formula; symmetry; theory; volume per atom [Å^3/atom]
orthorhombic AgMnAuO4; Imma, #74; r²SCAN+U; 12.6
triclinic NiPt; P-1, #2; r²SCAN; 13.2
double perovskite Sr2YbSbO6; -; r²SCAN; 13.8
orthorhombic Sr3LaZnRuO8; Amm2, #38; r²SCAN; 13.8
tetragonal SrFeRhGe2; I-4m2, #119; r²SCAN; 18.8
tetragonal YMgRh4Al2; P4/mmm, #123; r²SCAN; 15.2
orthorhombic YAuSnTe3; Pnma, #62; r²SCAN+rVV10; 29.5
monoclinic La6IrPt2Br3; C2/m, #12; r²SCAN+rVV10; 30.1
tetragonal Ca5Mg4Ag; P4/mmm, #123; r²SCAN; 29.9
monoclinic LaTcO4Cl; C2/m, #12; r²SCAN; 19.3
monoclinic Ag2CdSnSe4; Pm, #6; r²SCAN+rVV10; 27.7
orthorhombic MgRh3; Imm2, #44; r²SCAN; 14.1